First-principles data

Formula & Symmetry & Method & Remark & Intrinsic carrier conc. (T = 600 K) [cm^-3] & Intrinsic carrier conc. (T = 900 K) [cm^-3] \\
\hline
K$_{2}$Cd$_{2}$O$_{3}$ & P2$_{1}$/c & r²SCAN with spin–orbit coupling & The undoped crystal's own electrons and holes change the coefficient by 10 μV/K or more up to 10¹⁸ per cm³ at 900 K, and the second set's often at heavier doping and lower temperature too. Those values hang on the gap, and on giving electrons and holes the same relaxation time. r2SCAN usually makes a gap too narrow. HSE06 gives these bands a gap of 1.93 eV & 1.8e+15 & 1.4e+17 \\